Formula; System; Functional; Remark; Result
HF2⁻-mediated aqueous cleavage, with NH4⁺, of the Si-Si bond of SiF2-Si on a cage edge, in a ten-atom silicon cluster model capped with H mimicking a (100) face; with 3 extra water molecules treated explicitly, 1 mol L⁻¹ preassembled etchant, via an associative pathway; PBE0-D3(BJ)/SMD//B3LYP-D4; this method missed its lab check; "Gibbs free energy of activation ΔG‡ at 25 °C for the greatest climb from the reactants or any previously reached minimum 59.3 kJ/mol; common logarithm of the transition-state theory (TST) rate per bond per second with 1 molar pre-associated etchant at 25 °C 2.4"
aqueous cleavage of the Sn-O bond of Sn(OH)3-OIn(OH)2(H2O) (a cluster model of an oxide of In, Ga, Zn or Sn, such as IGZO or ITO) by F⁻; pathway with the entering group first bound to the metal, at 1 M etchant with 3 more explicit waters; LC-ωPBE-D3(BJ)/SMD//B3LYP-D4; "this method missed its lab check; the metal has fewer neighbors than in many solids, so may react far more easily than its film; the metal may hold too few waters; ωB97M-V's barriers on metals are below measured ones; forms with a further bridge, which can be much lower, were left out"; "Gibbs free energy of activation ΔG‡ at 25 °C for the greatest climb from the reactants or any previously reached minimum 53.6 kJ/mol; log10(k_Eyring/s⁻¹) per bond at 25 °C with 1 mol/L etchant 3.4"
the aqueous cleavage of the Si-C bond of SiF3-CH2SiH3 (a cluster model of SiC or SiCO) by water (helped by ethylenediamine); 3 further explicit waters, etchant at 1 mol/L, an alternative to the lowest path found, associative path; LC-ωPBE-D3(BJ)/SMD//B3LYP-D4; this method missed its lab check; Gibbs free energy of activation ΔG‡ at 25 °C for the greatest climb from the reactants or any previously reached minimum 146.4 kJ/mol
Mo-O bond breaking by H2O in the water-solvated MoO2(OH)-OMoO2OH cluster model of MoO3; hydrolysis pathway, in pure water, 4 extra water molecules treated explicitly; ωB97M-V/C-PCM//B3LYP-D4; "this method missed its lab check; the metal has fewer neighbors than in many solids, so may react far more easily than its film; the metal may hold too few waters; ωB97M-V's barriers on metals are below measured ones; forms with a further bridge, which can be much lower, were left out"; "Gibbs free energy of activation ΔG‡ at 25 °C for the greatest climb from the reactants or any previously reached minimum 34.4 kJ/mol; log10(k_Eyring/s⁻¹) per bond at 25 °C in pure water 6.8"